Computed values

Experiment gives BaTa2O6 (orthorhombic) a band gap of 4.1 eV. According to GW (G0W0 from r2SCAN), BaTa2O6 (barium metatantalate) in Pbam, #55 has a calculated Eg of 4.88 eV.

According to hybrid DFT (HSE06), In2AgLiS4 in I-4, #82 has a calculated Eg of 2.37 eV.